Simulation summary

Task: estimate the PBEsol result for HfNb5Au2 (P-4m2).
Answer: bulk modulus B_0 189 GPa

Task: estimate the optPBE-vdW result for HgSnSe (P3m1).
Answer: Θ_D (elastic) 100.2 K

Q: What does LDA give for Hg2Zn2Se3Te (Cm)?
A: The calculated energy gap is 0.0 eV.

Task: estimate the r2SCAN result for TaPd (P4/mmm).
Answer: atomic volume 16 Å³ per atom

Task: estimate the HSE06 result for TaNbMo6 (P4/mmm).
Answer: lowest ω_opt(Γ) (< 0 if imaginary) 134.5 cm^-1

Q: What does optB88-vdW give for BaAg2SiSe2S2 (Fmm2)?
A: The highest Γ-point phonon frequency of the simulation cell is 491.1 cm^-1.

Q: What does PBEsol give for Mg2La2CuAgP4 (Cm)?
A: The hole effective mass (harmonic mean over directions) is 0.377 m_e, the G_VRH is 45.38 GPa, the E_VRH is 114.6 GPa, the highest Γ-point phonon frequency of the simulation cell is 352.0 cm^-1, the energy of mixing ΔE_mix (reference states: MgLaCuP2 and MgLaAgP2, both in space group P3m1) is 0.263 meV per atom and the Voigt-Reuss-Hill Poisson ratio ν_VRH is 0.263.

Task: estimate the HSE06 result for ScAsSe (I4/mmm).
Answer: elastic stiffness c44 39.67 GPa, Voigt-Reuss-Hill Poisson ratio ν_VRH 0.261, v_L (polycrystal) 5.330 km s⁻¹, aggregate shear-wave velocity V_S 3.030 km s⁻¹ and Θ_D (elastic) 372.7 K